formula, space group, case, functional, result
GaP (gallium(III) phosphide), -, "point defect As_P, 1 in every 16 substituted", PET-OMat-S (machine-learned potential), substitution energy E_sub 0.23 eV
(100)-oriented Cd₂SeTe surface, P4/nmm, thickness t = 8.3 Å, PBEsol, surface energy per unit area 0.18 J/m2
Ru2NiCu, R-3m, "(11-20) surface, 5.2 Å film", PBEsol, mean nearest-neighbour (NN) spacing 2.460 angstrom; extent of the slab's atomic coordinates along the surface normal 3.706 angstrom; closest atom–atom distance 2.431 angstrom
(110)-oriented SnGeSb₂ surface, I4̄2d, thickness t = 5.7 Å, LDA, E_vac − EF 4.59 eV